First-principles data

Y_Al–N_i in w-aluminium nitride (charge state -1, Cs symmetry) was studied in r²SCAN, where its bond length r(N–N) in the defect center equals 1.489 Å and its total spin magnetic moment equals 0 μ_B.